{"compound": "Al(O) Σ11 (113)/[1-10] symmetric tilt grain boundary, fcc Al host with O at the boundary", "system": "lowest-energy interstitial site, one solute atom per 0.93 nm²", "method": "r²SCAN", "remark": "this method missed its lab check", "segregation energy with respect to the interstitial solute in bulk Al (negative if bound) [eV]": -0.11}
{"compound": "H at the coincidence interface of Al(111) with Al2-terminated α-Al2O3(0001)", "system": "one solute atom per 0.83 nm², with Al2O3 strained 2.8% and 2.8% to fit a 3:1 surface-cell match at 30° rotation", "method": "RPBE", "remark": "not checked against measurements; an idealized interface, with no sites tried inside the Al2O3; the interface's composition is only metastable", "lowest segregation energy, referenced to an interstitial site in bulk Al (negative values favour segregation) [eV]": -0.58}